- reaction Ru(acac)3(g) + BH3(g) → Ru(s) + BH2OC(CH3)(CHC(CH3)(O))(g) + 1/5 CHCCHCO(g) + 2.433 CH3CHCH2(g) + 19/10 CO2(g), acac: acetylacetonate: ωB97M-V with measured sublimation enthalpies (remark: this method missed its lab check) reaction enthalpy at 298 K -1.67 eV
- reaction RhH(PF3)4(g) + 1/4 O2(g) → Rh(s) + 4 PF3(g) + 1/2 H2O(g): ωB97M-V with measured sublimation enthalpies (remark: this method missed its lab check) reaction enthalpy at 298 K 0.24 eV
- reaction Cu(hfac)(cod)(g) + AlH3(N(CH3)3)(g) → Cu(s) + AlH2(hfac)(g) + cod(g) + N(CH3)3(g) + 1/2 H2(g), cod: 1,5-cyclooctadiene, hfac: hexafluoroacetylacetonate: ωB97M(2) with measured sublimation enthalpies (remark: the same calculation in ωB97M-V missed its lab check) reaction enthalpy at 298 K -0.54 eV
- reaction Cu(P(CH3)3)(acac)(g) + [AlI3]2(g) + 2 H2(g) → CuAl(s) + Al(acac)I2(g) + P(CH3)3(g) + 4 HI(g), acac: acetylacetonate: ωB97M(2) with measured sublimation enthalpies and rev-vdW-DF2's formation energy of the solid (remark: the same calculation in ωB97M-V missed its lab check) reaction enthalpy at 298 K 2.27 eV
- deposition of RuAl(s) from RuCl4(g) and 7/6 Al(CH3)3(g), releasing 1/6 AlCl3(g) and 7/2 CH3Cl(g): ωB97M(2) with measured sublimation enthalpies and rev-vdW-DF2's formation energy of the solid (remark: the same calculation in ωB97M-V missed its lab check) reaction enthalpy at 298 K -3.26 eV
- the reaction 5 MoOCl4(g) + 4 Si2Cl6(g) + 17 H2(g) → Mo5Si3(s) + 5 SiCl4(g) + 24 HCl(g) + 5 H2O(g): CCSD(T) with measured sublimation enthalpies and rev-vdW-DF2's formation energy of the solid reaction enthalpy at 298 K -5.66 eV
- reaction Ni(Me-amd)2(g) → Ni(s) + 2 CH3CHNCH3(g) + 2 HCN(g) + H2(g), Me-amd: N,N'-dimethylacetamidinate: ωB97M(2) with measured sublimation enthalpies (remark: the same calculation in ωB97M-V missed its lab check) reaction enthalpy at 298 K 2.66 eV
- reaction Mo(PhEt)2(g) + 8 HCOOH(g) → Mo(s) + PhEt(g) + 16 CO(g) + 13 H2(g), PhEt: ethylbenzene: ωB97M(2) with measured sublimation enthalpies (remark: the same calculation in ωB97M-V missed its lab check) reaction enthalpy at 298 K 11.92 eV
- the reaction 2 Ni(EtCp)2(g) + 3 Al(CH3)3(g) → Ni2Al3(s) + 4 cyclo[C(CHCH3)CHCHCHCH](g) + 5/4 C2H4(g) + 13/2 CH4(g): ωB97M(2) with measured sublimation enthalpies and rev-vdW-DF2's formation energy of the solid (remark: the same calculation in ωB97M-V missed its lab check) reaction enthalpy at 298 K -0.58 eV
- reaction Ir(CH2CHCHCH2)Cp(g) + 1/2 CH3CH(CH3)OH(g) → Ir(s) + CpH(g) + CH2CHCHCH2(g) + 1/2 CH3C(CH3)O(g): ωB97M-V with measured sublimation enthalpies (remark: this method missed its lab check) reaction enthalpy at 298 K 0.05 eV
- the reaction 2 Ni(iPr-amd)2(g) + 3/2 SiH3Cl(g) → Ni2Si(s) + 4 CH3CH(CH3)NC(CH3)NC(CH3)CH3(g) + 1/2 SiHCl3(g) + 4 H2(g), iPr-amd: N,N'-diisopropylacetamidinate: ωB97M-V with measured sublimation enthalpies and rev-vdW-DF2's formation energy of the solid (remark: this method missed its lab check) reaction enthalpy at 298 K -0.70 eV
- the reaction 5 Ti(CH3)Cl3(g) + 18 SiH4(g) → Ti5Si3(s) + 15 SiH3Cl(g) + 11 H2(g) + 5 CH4(g): ωB97M-V with measured sublimation enthalpies and rev-vdW-DF2's formation energy of the solid (remark: this method missed its lab check) reaction enthalpy at 298 K -7.67 eV
- reaction Ti(CH3)2Cp2(g) + 31/3 SiH2Cl2(g) → TiSi2(s) + 25/3 SiCl2(g) + 6 C2H4(g) + 13/3 H2(g) + 4 HCl(g): ωB97M(2) with measured sublimation enthalpies and rev-vdW-DF2's formation energy of the solid (remark: the same calculation in ωB97M-V missed its lab check) reaction enthalpy at 298 K 16.58 eV
- reaction Ti(CH3)2Cp2(g) + 6 Al(CH3)2Cl(g) + 13/2 H2(g) → Al3Ti(s) + 3 Al(CH3)Cl2(g) + 2 CpH(g) + 11 CH4(g): ωB97M(2) with measured sublimation enthalpies and rev-vdW-DF2's formation energy of the solid (remark: the same calculation in ωB97M-V missed its lab check) reaction enthalpy at 298 K -5.62 eV
- reaction ScCp2Cl(g) + SiCl4(g) + 5/2 H2(g) → ScSi(s) + 5 C2H2(g) + 5 HCl(g): ωB97M(2) with measured sublimation enthalpies and rev-vdW-DF2's formation energy of the solid (remark: the same calculation in ωB97M-V missed its lab check) reaction enthalpy at 298 K 15.06 eV
- reaction WH2Cp2(g) + 4 CH3OH(g) → W(s) + 5 C2H4(g) + 4 HCHO(g): ωB97M(2) with measured sublimation enthalpies (remark: the same calculation in ωB97M-V missed its lab check) reaction enthalpy at 298 K 4.47 eV
- the reaction Co(CO)3(NO)(g) + 4 SiH3Cl(g) → CoSi2(s) + 2 SiCl2(g) + 3 CO(g) + 6 H2(g) + NO(g): ωB97M-V with measured sublimation enthalpies and rev-vdW-DF2's formation energy of the solid (remark: this method missed its lab check) reaction enthalpy at 298 K 1.55 eV
- reaction 1/2 Co2(CO)8(g) + 4 H2O2(g) → Co(s) + 4 CO2(g) + 4 H2O(g): ωB97M(2) with measured sublimation enthalpies (remark: the same calculation in ωB97M-V missed its lab check) reaction enthalpy at 298 K -11.99 eV